DFT results

According to hybrid DFT (HSE06), a Ca₄La(112̄0) slab [R3̄m] (7.6 Å thin film) (remark: doubtful: it includes the strain energy of another functional's geometry) has a surface energy of 0.57 J m⁻².
At the DFT (r2SCAN) level, a substitutional vanadium impurity at the zirconium site (site 2 of 2) in Lu₄Zr₃O₁₂ [P1̄] (1 out of 6) shows a cell spin magnetic moment of 1 μB and a maximum local spin moment of 0.836 μB.
At the r2SCAN+SOC level, a Mg₄La₂PtCu(010) slab [Amm2] (10.8 Å thin film) shows an E_vac − E_F of 3.22 eV.
At the hybrid DFT (HSE06) level, a neutral gold interstitial (Auᵢ) in Ba₂Pt₃AuGa₄ [P4̄m2] (supercell of 30 atoms) shows a near-Fermi-level density of states (DOS, window half-width ≈ 0.4 eV) of 0.406 states/eV per atom.
According to DFT (r2SCAN), a Cu₂Sn₃(0001) slab [P6₃/mmc] (18.8 Å thin film) has a surface energy of 0.61 J m⁻².
At the hybrid DFT (HSE06) level, a Sc₄Ru₃Si(110) slab [P4/mmm] (9.1 Å thin film) (remark: doubtful: it includes the strain energy of another functional's geometry) shows a surface energy of 1.96 J m⁻².
At the hybrid DFT (HSE06) level, a TaNb₁₁(001) slab [Immm] (4.9 Å thin film) (remark: doubtful: it includes the strain energy of another functional's geometry) shows a surface energy of 2.33 J m⁻².
At the DFT-PBEsol level, Au₂In₂SnBi [R3m] shows an E_f of -0.16 eV per atom.
According to DFT-PBEsol, a neutral nitrogen interstitial defect (Nᵢ) in Hf₆FeGe₂ [P31m] (supercell of 27 atoms) has a near-Fermi-level density of states (DOS, window half-width ≈ 0.4 eV) of 0.794 states/eV per atom.
At the HSEsol level, Y substituting for Sn (site 1 of 2) in SnS2 [R-3m] (1 in 12) (remark: doubtful) shows a cell spin magnetic moment of 0.248 μB and a maximum local spin moment of 0.026 μB.
At the PBEsol+U level, O substituting for N in HfMoN [P4/nmm] (1 in 8) shows a near-Fermi-level density of states (DOS, window half-width ≈ 0.4 eV) of 0.366 states/eV per atom.
At the hybrid DFT (HSE06) level, a neutral Ga vacancy (site 3 of 4) in Ga6N5P [R3] (24-atom cell, from the pure elements) (remark: doubtful: it includes the strain energy of another functional's geometry) shows a defect formation energy of 4.65 eV.
According to rev-vdW-DF2, W3AgRh8 [P-1] (middle pair) has a near-Fermi-level density of states (DOS, window half-width ≈ 0.4 eV) of 0.710 states/eV per atom.
According to hybrid DFT (HSE06), a (100) film of BaMg2Ge2 (about 9 Å thick) (remark: doubtful: this k-mesh is coarse for a metal) has an E_vac − E_F of 3.07 eV.
According to MACE-MPA-0 (machine-learned potential), a neutral lithium interstitial defect (Liᵢ) in NaLaTi₂O₆ [Pmn2₁] (40-atom supercell, referenced to the pure elements) has a defect formation energy of -0.25 eV.
At the r2SCAN+SOC level, a substitutional niobium impurity at the titanium site (NbTi) (site 1 of 8) in Ti₂Ta [P2₁/m] (1 out of 32) shows a near-Fermi-level density of states (DOS, window half-width ≈ 0.4 eV) of 1.323 states/eV per atom.